Computed values

[MACE-MPA-0 (machine-learned potential)] monoclinic Mn3FeB3C (space group Pm, monoclinic): elastic Debye temperature = 776.8 K
[HSE06] triclinic Li5CuO4 (space group P-1, triclinic), (100) surface, 13.2 Å film: calculated band gap = 2.78 eV
[rVV10] trigonal In2Ga2S3Te (space group P3m1, trigonal), neutral Ga-on-Te antisite (GaTe), 32-atom cell, from the pure elements: defect formation energy = 1.66 eV
[HSE06] hexagonal Sc4GaAlN2 (space group P-6m2, hexagonal), (11-20) surface, 4.8 Å film: work function = 3.14 eV
[HSE06] trigonal Mg3Zn3Se4Te2 (space group P3m1, trigonal), Bi replacing Te (BiTe) (site 1 of 2), 1 in 6: calculated gap between filled and empty levels = 0.000 eV
[r2SCAN+D3(BJ)-ATM] rhombohedral HfZrVS6 (space group R3, rhombohedral), neutral Hf-site vacancy (v_Hf), 36-atom cell, from the pure elements: defect formation energy = 7.29 eV
[PBEsol] CsNa2TaS4 (space group I-42m): volume = 28.7 Å³/atom
[r2SCAN+rVV10] wolframite-type gallium orthotantalate (space group P2/c, monoclinic): energy of formation = -2.75 eV/atom
[r2SCAN+D3(BJ)-ATM] hexagonal YAlCO (space group P6_3mc, hexagonal), neutral O-site vacancy (VO), 32-atom cell, from the pure elements: defect formation energy = 6.63 eV
[PBEsol+D3(BJ)] orthorhombic BaCaMg4Bi4 (space group Cmmm, orthorhombic) (remark: doubtful: it includes the strain energy of another functional's geometry): energy of formation = -0.53 eV/atom
[SevenNet-0 (machine-learned potential)] tetragonal CrRh2Sn (space group I4/mmm, tetragonal), neutral Sn-site vacancy (VSn), 32-atom cell, from the pure elements: defect formation energy = 2.36 eV
[r2SCAN+SOC] rhombohedral Ti3TaWC5 (space group R3m, rhombohedral), neutral Ta-on-Ti antisite (TaTi) (site 3 of 3), 40-atom cell, from the pure elements: defect formation energy = 0.79 eV